DFT results

crystal, symmetry, system, method, remark, result
rhombohedral hafnium platinum sulfide (HfPt₂S₆), #148, -, PET-OMAD-S+D3(BJ) (machine-learned potential), doubtful: it relaxed to a cell whose proportions differ from the given one's by over 8%, GH 25.33 GPa; Young's modulus (Voigt–Reuss–Hill average) 65.31 GPa; stiffness matrix element C11 128.7 GPa; stiffness matrix element C12 53.32 GPa; stiffness matrix element C13 36.40 GPa; stiffness matrix element C33 42.61 GPa
monoclinic gold gallium antimonide (Au₈Ga₂Sb), #12, -, hybrid DFT (HSE06), doubtful: it includes the strain energy of another functional's geometry, ΔHf -0.04 eV atom⁻¹
orthorhombic GaBP₂, #26, "neutral gallium self-interstitial, pure-element reservoirs, 32-atom supercell", DFT (LDA), doubtful: it includes the strain energy of another functional's geometry, formation energy 3.27 eV
tetragonal intermetallic NbPt₃Al₂, #123, -, MACE-MPA-0 (machine-learned potential), -, stiffness matrix element C44 97.76 GPa; Poisson's ratio from the Hill-averaged bulk and shear moduli 0.343; polycrystalline longitudinal sound velocity 4.742 km s⁻¹; S-wave velocity of the polycrystalline material 2.320 km s⁻¹; Debye temperature from elastic constants 314.5 K
tetragonal intermetallic ZrPd₅Ag₂, #139, "(1 0 0) facet, 4.0-Å-thick slab", hybrid DFT (HSE06), doubtful, DOS near EF (about ±0.2 eV) 0.247 states/eV per atom
Cs2ZnSi, Cmcm, -, PET-MAD-S 1.6 (machine-learned potential), -, bulk modulus 16 GPa
monoclinic CdSn₂O₂Br₂, #12, "sheet, 1 monolayer", DFT (LDA), -, computed minimum direct band gap 2.436 eV
rhombohedral NaBaSr₃Ta₃O₁₂, #166, -, B3PW91, -, computed Eg 4.88 eV
tetragonal ordered MgTe₀.₅Se₀.₅, #123, -, DFT-PBEsol, -, median photon energy of the optical transitions 4.706 eV; ΔE_mix vs. Fm3̄m MgSe and Fm3̄m MgTe 53.67 meV per atom
Hf3TiS3Se5, Pm, "sheet, 2 layers", HISS, -, computed minimum direct band gap 1.322 eV; hole effective mass mh* harmonically averaged over directions 0.207 m_e
V4AgGaC2, P-6m2, "(11-20) surface, 5.8 Å film", DFT-PBEsol, -, WF 3.89 eV
rock-salt MnN, -, "bismuth at the manganese position, 1 out of 16", PBEsol+DMFT, not the ground state, largest persistent d-electron local moment in the paramagnet 3.926 μB; maximum instantaneous local moment of a d shell 4.074 μB
Pb3TeO4I2, C2, "neutral Pb vacancy (site 3 of 3), 30-atom cell, from the pure elements", DFT (LDA), doubtful: it includes the strain energy of another functional's geometry, formation energy 4.12 eV
monoclinic ordered Tl₂Zn₀.₅Hg₀.₅SnS₄, #3, -, GLLB-SC, -, effective mass of electrons 0.92 m_e
tetragonal ordered In₀.₁Ga₀.₁Al₀.₈N, #83, -, r2SCAN+rVV10, -, computed Eg 3.48 eV
HfSn3S5Se3, Pm, "neutral S vacancy (site 2 of 5), 36-atom cell", SOGGA11, -, computed width of the largest electronic gap close to EF 0.755 eV; computed energy gap between occupied and unoccupied states 0.000 eV
monoclinic Sr₂ZnNSb, #11, "indium at the zinc position, 1 out of 8", DFT-PBEsol, -, computed energy gap between occupied and unoccupied states 0.000 eV
tetragonal intermetallic TaCo₂Cu, #123, "neutral antisite copper on the cobalt sublattice, supercell of 32 atoms", hybrid DFT (HSE06), -, DOS near EF (about ±0.4 eV) 0.309 states/eV per atom
SrPd3P, C2/m, "neutral Pd vacancy (12-fold site), 30-atom cell", DFT (r2SCAN), -, largest displacement of a host atom 0.181 Å
cubic francium sodium thallium chloride (Fr₂NaTlCl₆), #225, -, DFT-PBEsol, -, bulk modulus 20 GPa
hexagonal intermetallic ScZrPd₄Ga₂, #187, "platinum at the palladium position (next to 3 Ga, 4 Pd, 3 Sc and 1 Zr), 1 out of 16", hybrid DFT (HSE06), -, DOS near EF (about ±0.4 eV) 0.467 states/eV per atom
tetragonal ordered Hf₀.₂Ti₀.₈C, #87, "neutral hafnium vacancy, pure-element reservoirs, 40-atom supercell", optB88-vdW, doubtful: it includes the strain energy of another functional's geometry, formation energy 8.68 eV
orthorhombic intermetallic Mg₄MnNi₇, #35, near configuration, SevenNet-0 (machine-learned potential), -, pair interaction energy E_int (negative values indicate attraction) 0.319 eV
Hf2PdCu2, P4/mbm, -, DFT (r2SCAN), -, DOS near EF (about ±0.2 eV) 0.706 states/eV per atom
orthorhombic platinum gold boride (PtAuB₂), #22, -, DFT-PBEsol, -, mean atomic volume 13.9 A^3/atom
tetragonal copper titanium telluride (CuTi₂Te₄), #141, "hafnium at the titanium position, 1 out of 8", hybrid DFT (HSE06), "doubtful: the cells may be in different spin or electronic states, so their differences needn't come from the stated change", DOS near EF (about ±0.4 eV) 0.202 states/eV per atom; spin polarization around the Fermi energy 38.63 %; net magnetic moment of the simulation cell (spin only) 4.773 μB; maximum spin magnetic moment on a single atom 0.943 μB
FeRh2Al8, -, "(001) film, about 11 Å thick (on the ordered crystal's own axes)", DFT (r2SCAN), not the ground state, computed Eg 0.00 eV
rhombohedral sodium cadmium arsenide (NaCd₄As₃), #166, "indium at the cadmium position (4-fold site), 1 out of 16", DFT-PBEsol, -, energy of substitution 0.23 eV
trigonal ordered Mg₀.₂₅Cd₀.₂₅Zn₀.₅Se, #156, "neutral zinc self-interstitial, supercell of 32 atoms", DD-r2SCANH, -, computed width of the largest electronic gap close to EF 1.230 eV; computed energy gap between occupied and unoccupied states 1.230 eV
monoclinic thallium zirconium bromide (Tl₂ZrBr₆), #12, -, DFT-PBEsol, -, effective mass of electrons 1.38 m_e
orthorhombic intermetallic Pt₂Cu, #62, "(1 0 0) facet, 7.6-Å-thick slab", hybrid DFT (HSE06), -, WF 5.36 eV
monoclinic cobalt ruthenium nickel silicide (Co₃RuNi₄Si₄), #6, -, MACE-MPA-0 (machine-learned potential), -, ΔHf -0.48 eV atom⁻¹